Calculated properties

We ran r2SCAN+rVV10 on the reaction O-H* + SiCl4 + NH3 → O-SiCl3* + NH3·HCl (first ligand exchange) on OH-terminated α-cristobalite SiO₂(101) with 4.9 OH nm⁻² as single silanols (simulation cell of area 1.63 nm²) (remark: this method missed its lab check on barriers) and found that its barrier height ΔE‡ referenced to the adsorbed reactant state is 0.42 eV, its energy of the transition state with respect to the infinitely separated reactants is -0.80 eV and its reverse barrier from the adsorbed products is 1.41 eV.
When the etch step (*Ge)GeH2Cl → *GeH + GeHCl(g) (GeHCl leaving) on Ge(111) surface with each topmost Ge atom bonded to one H atom (in-plane cell area of 1.25 nm²) is calculated with rev-vdW-DF2//r2SCAN+rVV10 (remark: r2SCAN+rVV10 missed its lab check on barriers; the products lie above the transition state; the saddle covers only part of the step), the activation barrier is 1.38 eV and the overall activation energy (maximum energy rise from any state to any later state, desorption included) is 1.58 eV.
When the etch step (*Si)Ge(OH)3 + H2O(g) + H2O(g) → *SiH + Ge(OH)4(g) + H2O(g) (H2O breaking the last Ge-Si back bond, with a second H2O as the proton's relay; once the site has reacted with 2 H2O) on dimerized Si₀.₅Ge₀.₅(100)-(2×1) with all dimer atoms singly capped by hydrogen (surface Ge with pre-reaction bonds to O of 1.78, 1.79 and 1.80 Å and to Si of 2.40 Å, of which the 2.40 Å one breaks, lateral cell area 1.22 nm²) is calculated with HSE06-D3(BJ)//r2SCAN+rVV10 with a CCSD(T) cluster correction (remark: r2SCAN+rVV10 missed its lab check on barriers; one random arrangement of the alloy; the relay never takes the proton), the ΔE‡ relative to the adsorbed reactants is 2.17 eV and the ETS (relative to separated reactants) is 1.32 eV.
We ran rev-vdW-DF2//r2SCAN+rVV10 on the reaction Si-H* + BMe3 → Si-BMe2* + CH4 (ligand exchange on a hydrogen-ended surface) on Si(100)-(2×1):H (one H per dimer atom) (simulation cell of area 1.18 nm²) (remark: not checked against measurements) and found that its barrier height ΔE‡ referenced to the adsorbed reactant state is 0.91 eV, its energy of the transition state with respect to the infinitely separated reactants is 0.60 eV, its reverse barrier from the adsorbed products is 0.98 eV and its overall activation energy (maximum energy increase from any state to any later state, including desorption) is 0.91 eV.